Calculated properties

We ran r²SCAN+rVV10 on the reaction Zr-O-H* + Zr(NMe2)4 → Zr-O-Zr(NMe2)3* + HNMe2 (next cycle's ligand exchange; following O-H* + ZrCl4 → O-ZrCl3* + HCl and then O-ZrCl3* + H2O → O-ZrCl2(OH)* + HCl and then O-ZrCl2(OH)* + H2O → O-ZrCl(OH)2* + HCl and then O-ZrCl(OH)2* + H2O → O-Zr(OH)3* + HCl; the grafted Zr is bonded to one O and one OH of the surface) on α-cristobalite SiO2(101) at a hydroxyl coverage of 4.9 nm⁻² (one OH per silanol Si) (1.63 nm² cell) (remark: this method missed its lab check on barriers) and found that its activation barrier (from the adsorbed state) is 0.14 eV, its transition-state energy (relative to the separated reactants) is -2.02 eV, its reverse barrier (from the adsorbed products) is 1.01 eV and its overall barrier (largest rise from any state to a later one, desorption included) is 1.39 eV.

We ran rev-vdW-DF2//r²SCAN+rVV10 on the reaction GaCH3(g) + H* → GaH(CH3)* (insertion in a surface bond) at a surface Ge atom on H-passivated Ge(110) (1.36 nm² cell) (remark: not checked against measurements) and found that its activation barrier (from the adsorbed state) is 0.36 eV, its transition-state energy (relative to the separated reactants) is 0.01 eV, its reverse barrier is 1.30 eV and its overall barrier (largest rise from any state to a later one) is 0.36 eV.